First-principles data

Formula	Space group	Theory	Bulk modulus [GPa]	measured
LiZn₂O₃	No. 15	MACE-MPA-0 (machine-learned potential)	118	-
NiZrP₂	No. 129	PBE	154	-
hexagonal indium nitride	-	PET-MAD-S 1.6 (machine-learned potential)	139	bulk modulus = 126 GPa (wurtzite)
HfAuGe	No. 139	PET-MAD-S 1.6 (machine-learned potential)	145	-
Nb₂TaCo₃	No. 8	PET-OMat-S (machine-learned potential)	186	-
Ga5AlAs5Bi	P3m1	GFN1-xTB (tight binding)	51	-
InGaPBi	No. 25	LDA	56	-
VWMo2Si8	I-4m2	PET-OMAD-S (machine-learned potential)	198	-
Ca₂In₃As₃	No. 99	PBEsol	44	-
fcc ruthenium	-	PBE	307	Ru (P63/mmc): bulk modulus = 320.8 GPa (300 K)
LaFePS	No. 129	MACE-MPA-0 (machine-learned potential)	114	-
Ga₂PSb	No. 115	PBEsol	65	-
body-centered cubic molybdenum	-	PBEsol	279	bulk modulus = 267 GPa (isothermal, pressure derivative fixed from ultrasonics, diamond anvil cell XRD)
protactinium nitride	No. 186	PBEsol	142	-
InGaAl₂P₄	No. 115	r2SCAN	84	-
InGa₃Sb₄	No. 156	PET-OMat-S (machine-learned potential)	41	-